When a regular Si-N bond near the interface of Si3N4 on Si(001) (1.8 Å into the amorphous Si3N4 from interface 1, total charge 0, reaction: among the atoms of Si-N + H2O, a step that breaks Si-N and O-H and forms Si-O and N-H) is calculated with HSE06 + transition-state theory with a kT/h prefactor (remark: one path at one site in one model; a more direct path may be much lower; more than one step, with one saddle converged; not checked against measurements), the log10 of the zero-point-corrected forward rate per second (at 125 °C) is -2.9, the log10 of the zero-point-corrected forward rate per second (at 400 °C) is 3.8, the log10 of the zero-point-corrected reverse rate per second (at 125 °C) is -6.0 and the log10 of the zero-point-corrected reverse rate per second (at 400 °C) is 2.0.